Calculated properties

tetragonal Al3B2Sb5 (No. 119), biaxially strained by -1.5% in the (001) plane
functional: HSE06
theoretical smallest direct gap: 0.783 eV
E_strain: 4.105 meV/atom
average in-plane stress (σxx + σyy)/2 (tensile > 0): -1.949 GPa

Pb5SnS3Te3 (P3m1)
functional: HSE06
theoretical smallest direct gap: 0.765 eV
median optical transition energy: 2.614 eV

tetragonal Sc2OS2 (No. 129), (001) biaxial strain, ε∥ = +3.6%, ε⊥ = 0
functional: TM
theoretical smallest direct gap: 0.267 eV

Pb2Te5 (C2/m), on the lattice of Sn2Te5
functional: HSE06
theoretical smallest direct gap: 1.028 eV

tetragonal Al7PSb6 (No. 119), uniaxial [100] strain of +1.5%
functional: r²SCANh
theoretical smallest direct gap: 1.520 eV

triclinic C4H6N4O3Se2 (No. 2)
functional: rVV10
theoretical smallest direct gap: 2.979 eV

rhombohedral CO2 (carbon dioxide) (No. 167), under 1 GPa pressure
functional: RS-DDH
theoretical smallest direct gap: 11.65 eV

orthorhombic Ga4AlInN6 (No. 65), uniaxial [001] strain of -1.6%
functional: evGW0@r²SCAN
theoretical smallest direct gap: 2.353 eV